Q: What does DSH give for the point defect As_Te (next to 1 Cd, 2 Mg and 1 Zn) in monoclinic ordered Mg0.25Cd0.25Zn0.5Te (Pm) (6.25% As-doped) (remark: doubtful)?
A: The net spin magnetisation per cell is 1 μB.

Task: estimate the DFT (r2SCAN) result for the neutral point defect V_Hf (11-fold site) in hexagonal Bi2GaHf6 (P-62m) (27-atom supercell, elemental reference states).
Answer: formation energy 1.90 eV